DFT results

Crystal; Symmetry; System; Method; Cell volume per atom [Å^3/atom]
B2 RhAl; Pm-3m; at 5 GPa; DFT-PBEsol; 13